Calculated properties

crystal  space group  system  method  remark  result
the reaction Ni(CH2CHCH2)(Cp)* → Ni(CH2CHCH2)* + (Cp)* on Al/Ni-terminated NiAl(110) precovered with 5.3 CH3 per nm²  -  0.94 nm² cell  harmonic transition-state theory on rev-vdW-DF2  this method missed its lab check on clean surfaces' barriers; the saddle has no imaginary mode on a rigid slab; a lower path may have been missed; DFT didn't follow the whole path; may be too fast, as any rise to the separated fragments isn't counted  lg(k_fwd/s⁻¹) at 200 °C 0.8; lg(k_fwd/s⁻¹) at 300 °C 2.8; lg(k_fwd/s⁻¹) at 400 °C 4.2; log10(reaction probability per collision from the gas) at 300 °C, site blocking by the layer ignored -8.8
adsorbate-free W(110)  -  C atom (bonded to 3 H and N; one of 6 alike) of intact adsorbed SiH(NMe2)3, coverage 0.88 per nm²  RPBE ΔSCF on r²SCAN+rVV10 geometries  not checked against measurements; at best metastable, as a reacted form is lower  chemical shift ΔEb of the C 1s core level, vacuum-referenced by adding the adsorbate-free surface's work function, relative to C bound to 3 H and N in an isolated HSi(NMe2)3 molecule -0.76 eV
otherwise clean Si(001)-2×1 with one C atom replacing the atom at the nearest equivalent top site not bonded to the site  -  reaction PH2* → PH* + H* (decomposition of an adsorbed fragment; the group's H moves to a surface Si atom that is two bonds from its site) at the two atoms of one dimer (Si-PH2 and Si-H), 2.36 nm² cell  HSE06-D3(BJ)//r²SCAN+rVV10  r2SCAN+rVV10 missed its lab check on barriers; a bare dimer is flat rather than buckled in some state  E_act 1.07 eV; ΔE‡_rev 0.77 eV
HfF4 (100)  -  ligand transfer F* + Sn(acac)2 → acac* + SnF(acac), which hands acac to a top Hf atom (originally bonded to 6 F), 1.52 nm² cell  rev-vdW-DF2//r²SCAN+rVV10  r2SCAN+rVV10 missed its lab check on barriers; a lower path may exist; a more strongly bound state lies off this path; no saddle was found  effective barrier including desorption, defined as the largest rise from any state to a later state 0.46 eV
step SiH3Cl* → SiH3* + Cl* on O-precovered CsCl-type RuSi(110) (Ru/Si termination, 13.4 O nm⁻²)  -  0.97 nm² cell  harmonic transition-state theory on r²SCAN+rVV10//rev-vdW-DF2  the same calculation in rev-vdW-DF2 missed its lab check on clean surfaces' barriers; the layer has a lower arrangement that the search missed; the barrier may be too high, as the path starts above the reactants' lowest state; the surface itself rearranges; counts from the reactant's rearranged layer; the top may be too high, as its layer is in a higher form than the reactant's; may include a further rebuilding of the surface  log10(reaction probability per collision from the gas) at 300 °C, site blocking by the layer ignored -22.2
rutile GeO2  No. 136  Ru-for-Ge substitution, net spin 3 μB at charge +1 and 2 μB at charge 0  HISS  such values missed their lab check  ΔE_rel at q = +1, initial geometry q = 0 0.78 eV; electron–phonon coupling strength (Huang–Rhys factor) in charge state +1, from the geometry of charge state 0 11; 1D effective phonon energy ħΩ, charge +1, +1/0 CCD 61 meV; ΔE_rel at q = 0, initial geometry q = +1 0.79 eV; electron–phonon coupling strength (Huang–Rhys factor) in charge state 0, from the geometry of charge state +1 11; 1D effective phonon energy ħΩ, charge 0, +1/0 CCD 62 meV
α-In2Se3-type single layer of GaInSeTe2 whose five atomic planes run Te, Ga, Se, In, Te from the bottom up  -  the polar form is the one with its fourfold metal below, in the reversed form with its fourfold metal above, on the polar form's lattice  r²SCAN+rVV10  not checked against measurements; the reversed form is unstable  theoretical E_gap 1.0 eV
atomic Al adsorbed on Al-terminated γ-TiAl(110) precovered with 15.3 Al per nm²  -  1.37 nm² cell  rev-vdW-DF2  this method missed its lab check on clean surfaces  formation energy against Al(s) -0.07 eV; adsorption energy relative to that on the clean surface (positive = destabilized) -0.30 eV
the reaction SiCl4* → SiCl3* + Cl* on Rh(100)  -  -  r²SCAN+rVV10//rev-vdW-DF2  the same calculation in rev-vdW-DF2 missed its lab check; the saddle is mainly another motion than the bond's breaking; further bonds break past the saddle  energy barrier for the surface reaction from the adsorbed initial state 0.06 eV; Ea,app (from the gas-phase reactant) -0.80 eV
otherwise clean InP(111)A 2×2 surface  -  reaction H2(g) + Cl* → H* + HCl(g) (exchange with a surface group; the molecule's H atom bonds to the surface group's Cl atom, and the rest of the molecule stays on the surface) at a surface In atom, a neighbouring P bears H, 1.80 nm² cell  RPBE//r²SCAN+rVV10  not checked against measurements  ΔE_rxn from the separated reactants to the separated products 1.15 eV
Ga2O3 in the amorphous phase  -  metal with a share of the trapped electrons at an O vacancy holding one H (charge -1; with two electrons trapped on metals)  r²SCAN ΔSCF  not checked against measurements; a learned potential made the glass; without the cell's charged background, about 0.2 eV higher per unit of positive charge; some sites aren't minima in HSE06; some sites include a lasting rearrangement of the glass  mean shift in Ga 2p core-electron binding energy (ΔCEBE) across the 8 sites whose first coordination shell is 4 O, measured from the Ga average in the defect-free film -0.62 eV
In-Ga-O in the amorphous phase (In:Ga at. ratio 3:1)  -  In atom (bonded to 5 O; to 6 O without the defect; 2.45 Å from the defect) at an O vacancy holding one H (charge -1; as H on metal; the missing O was bonded to 3 In and 1 Ga; nearest metals Ga at 1.7 Å, In at 1.9 Å, In at 2.4 Å, In at 2.5 Å and In at 3.6 Å)  r²SCAN  such values missed their lab check, which had only other elements; a learned potential made the glass; it may ionize in a larger cell; metals trap two of the electrons, and in HSE06 such forms are almost never as stable as charge +1  QCC C_Q for In-115 313 MHz; η (EFG) 0.68
ZrSi2  No. 63  Li-for-Si substitution, the lowest of the inequivalent sites  RPBE on r²SCAN geometries  not checked against measurements  defect formation energy of dissolved Li, chemical potentials fixed by bulk Li and bulk Si 0.32 eV
In-Zn-O in the amorphous phase (In:Zn at. ratio 1:2)  -  In atom (bonded to 5 O at 2.09 to 2.22 Å), defect-free, quenched sample 3  HSE06 on r²SCAN geometries  such values missed their lab check, which had only other elements; a learned potential made the glass  QCC C_Q for In-115 118 MHz
bare Cu(111)  -  C atom (bonded to 2 H and 2 C; one of 4 alike) of intact adsorbed HexSH, coverage 0.67 per nm²  r²SCAN ΔSCF on r²SCAN+rVV10 geometries  its lab check passed, but had no case like this  C 1s BE (vs. EF, one-point calibration to experiment) 284.55 eV
BN  No. 216  Mg-for-B substitution, net spin 2 μB at charge +1 and 1 μB at charge 0  DD-r²SCAN  such values missed their lab check  1D effective phonon energy ħΩ, charge +1, +1/0 CCD 86 meV; ΔE_rel at q = 0, initial geometry q = +1 0.43 eV; electron–phonon coupling strength (Huang–Rhys factor) in charge state 0, from the geometry of charge state +1 3.6; 1D effective phonon energy ħΩ, charge 0, +1/0 CCD 105 meV
GaF3(01-12) (6-fold coordinated site)  -  reaction Ga(C2H5)2* + F* + C2H6(g) → Ga(C2H5)3* + HF(g) at a top Ga atom (originally bonded to 6 F), 2.01 nm² cell  rev-vdW-DF2//r²SCAN+rVV10  not checked against measurements; a state may be metastable  ΔE_rxn for the ligand-uptake step 1.09 eV
MgO  -  N–N complex (N_O–N_O), charge +2, spin 1, about D2h symmetry, nucleus: O with 6 Mg at 1.91 to 2.17 Å, 3.17 Å from the atom with the most spin, mean of 4 alike  r²SCAN on HSE06 geometries  in a test radical the isotropic part was over 25% off the all-electron value  ¹⁷O hyperfine coupling (Axx + Ayy + Azz)/3 -1.51 MHz; uniaxial hyperfine constant b of the oxygen-17 nucleus (A∥ = a + 2b) -0.94 MHz
a bilayer of PtSSe (Se-Pt-S from the bottom) on PtSe2 midway between AbC AbC and AbC BcA stacking  -  sites lettered from the bottom, anions in capitals, strained to a common lattice  rev-vdW-DF2  not checked against measurements; sensitive to the choice of valence shells  relative energy with respect to AbC AbC stacking 43.32 meV per unit cell; van der Waals gap (distance between facing atomic planes) 3.091 Å
In-Zn-O in the amorphous phase (In:Zn at. ratio 1:5)  -  O atom (bonded to 4 Zn; 3.41 Å from the defect) at an O vacancy (charge +2; the missing O was bonded to 4 Zn; nearest metals Zn at 1.7 Å, Zn at 2.4 Å, Zn at 2.7 Å, Zn at 2.9 Å and In at 3.1 Å)  r²SCAN  not checked against measurements; a learned potential made the glass; includes a lasting rearrangement of the glass; without the cell's charged background, about 0.2 eV higher per unit of positive charge; with the core hole its sign may differ  initial-state oxygen 1s core-electron binding energy minus its mean value in the film without defects -0.25 eV; initial-state contribution to the O 1s binding energy shift, referenced to the same atom with no defect present -0.26 eV
amorphous SiO2 of ordinary density, built by bond switching  -  reaction Si-O + H2 → Si-H + H-O of one molecule with one Si-O bond, at one 1.62 Å bond picked as typical, with the attacked Si bonded to 4 O, and the leaving O to 2 Si at an angle of 127° to the bond  PBE0-D3(BJ) on r²SCAN+rVV10 geometries  not checked against measurements; the glass is a bond-switching model  energy of the unreacted molecule adjacent to the bond vs. the isolated molecule and guest-free glass -0.03 eV
amorphous In-Ga oxide (In:Ga = 2:1)  -  H atom (of a hydroxyl; nearest O at 0.989 and 1.67 Å; its O has In at 2.22 Å (which has 6 O), In at 2.24 Å (5 O), In at 2.41 Å (4 O)) at interstitial H (charge -1; as a hydroxyl; nearest metals Ga at 2.4 Å, In at 2.5 Å, In at 2.6 Å, In at 2.6 Å and In at 2.9 Å)  HSE06 on r²SCAN geometries  such values missed their lab check, which had only other elements; a learned potential made the glass; it may ionize in a larger cell; metals trap two of the electrons, and in HSE06 such forms are almost never as stable as charge +1  ²H C_Q 0.217 MHz; η (EFG) 0.03
atomic H coadsorbed with a pre-existing I adlayer (6.7 atoms nm⁻²) on Si-terminated Mo3Si(110)  -  1.35 nm² cell  RPBE//rev-vdW-DF2  the same calculation in rev-vdW-DF2 missed its lab check on clean surfaces  formation energy relative to H2(g) 0.11 eV; adsorption energy relative to that on the clean surface (positive = destabilized) 0.04 eV
HfO2 + 6.25 at.% Y + 6.25 at.% Ta (cation basis), orthorhombic Pbca, antipolar  -  clamped to the polar phase's (001) plane at +2% biaxial strain, in its own lowest orientation, one quasi-random Hf28Y2Ta2O64 cell  r²SCAN+rVV10  -  mean Y charge state from Bader partitioning, positive for electron loss 2.25 e; mean Hf charge state from Bader partitioning, positive for electron loss 2.73 e; mean Ta charge state from Bader partitioning, positive for electron loss 3.04 e; mean O charge state from Bader partitioning, positive for electron loss -1.36 e